## InGaZnO₄ (amorphous), O atom (bonded to 3 In and 1 Zn; 2.66 Å from the defect) at interstitial H (charge -1; as H on metal; nearest metals Zn at 1.7 Å, In at 1.9 Å, Zn at 2.6 Å, Zn at 3.4 Å and Ga at 3.4 Å)
r²SCAN results
remark: such values missed their lab check; a learned potential made the glass; usually not the lowest form at this charge
nuclear quadrupole coupling constant C_Q of ¹⁷O: -1.76 MHz
ηQ: 0.09